| formula | space group | functional | elastic shear modulus [GPa] | tensile modulus [GPa] | Poisson ratio | theoretical density [g cm⁻³] | hydrostatic bulk modulus [GPa] | A^U |
|---|---|---|---|---|---|---|---|---|
| Ta$_2$FeSi$_2$ | C2/m, #12 | r2SCAN | 129 | 323 | 0.25 | 11.2 | 212 | 0.28 |